Computed values

## Ta(110) bonded to YAlO$_3$(001) (orthorhombic perovskite type)
r2SCAN+rVV10 with HSE06 band edges results
electron barrier: 2.67 eV

## Fm$\bar{3}$m NdTe(100) contact on Fm$\bar{3}$m SrSe(100), fit 2
r2SCAN+rVV10 with HSE06 band edges results
remark: this method failed a lab check: a barrier's change between two metals on one substrate; 4f levels left out
electron barrier: 0.671 eV
hole barrier: 2.27 eV

## ZrGe2 on CdSe(0001)
r2SCAN with HSE06 band edges results
remark: this method failed a lab check: a barrier's change between two contacts on one III–V crystal; this method failed a lab check: a barrier's change between two nitrides or other such compounds on Si or Ge
electron barrier: -0.624 eV
hole barrier: 2.04 eV

## Fm-3m PrH2(110) on P63mc AlN(11-20), fit 2
r2SCAN+rVV10 with HSE06 band edges results
remark: this method failed a lab check: a barrier's change between two metals on one substrate; 4f levels left out
electron barrier: 2.44 eV
hole barrier: 3.21 eV

## Fd$\bar{3}$m LaNi$_2$(100) contact on P6$_3$mc AlN(11$\bar{2}$0)
r2SCAN+rVV10 with HSE06 band edges results
remark: this method failed a lab check: a barrier's change between two metals on one substrate
electron barrier: 2.57 eV
hole barrier: 3.08 eV

## P6$_3$/mmc Cd(0001) contact on F$\bar{4}$3m BP(110)
r2SCAN+rVV10 with HSE06 band edges results
remark: this method failed a lab check: a barrier's change between two metals on one substrate
electron barrier: 1.33 eV
hole barrier: 0.616 eV

## film of Ti$_5$Ge$_3$ on InGaAs$_2$(001)
r2SCAN with HSE06 band edges results
remark: this method failed a lab check: a barrier's change between two contacts on one III–V crystal; this method failed a lab check: a barrier's change between two nitrides or other such compounds on Si or Ge
electron barrier: 0.0688 eV
hole barrier: 0.450 eV

## P6$_3$/mmc Be(0001) contact on P6$_3$mc AlN(10$\bar{1}$0)
r2SCAN+rVV10 with HSE06 band edges results
remark: this method failed a lab check: a barrier's change between two metals on one substrate
electron barrier: 3.04 eV
hole barrier: 2.61 eV